## Mo2Hg2O7 [P-1, No. 2]
an independent-particle absorption spectrum (r2SCAN, shifted to HSE06's gap) results
calculated energy of the absorption threshold above the fundamental gap: 0.23 eV
refractive-index anisotropy at 589 nm: 0.527
optical constant n at 589 nm: 2.53

## Ga4In4GeSiTe8 [P-4, No. 81], temperature: 300
Boltzmann equation in r2SCAN+rVV10 results
lattice thermal conductivity (κ_xx + κ_yy + κ_zz)/3 at 300 K (r2SCAN, BTE): 3.38 W/(m K)
300 K lattice thermal conductivity (LTC) in the lowest-κ direction from r2SCAN Boltzmann transport calculations: 3.17 W/(m K)
ratio of κ_L in the most conductive direction to that in the least conductive at 300 K (Boltzmann transport, r²SCAN): 1.10
average frequency-normalised phonon linewidth at 300 K (Boltzmann transport, r2SCAN): 1.00 %
wave-like tunneling fraction of the lattice thermal conductivity at 300 K from the Boltzmann transport equation with r2SCAN: 2.00 %